Calculated properties

Compound	Symmetry	Case	Theory	Ionisation energy [eV]
TiBrCl	P4/nmm	(100) surface, 9.2 Å film	DFT-HSE06	5.11
1T-stannic selenide	-	2D form, 1-layer	HSE06@PBE	6.41